| formula | symmetry | method | formation energy [eV/atom] |
|---|---|---|---|
| CuBe2GaSe4 | I-4 | r²SCAN+rVV10 | -0.73 |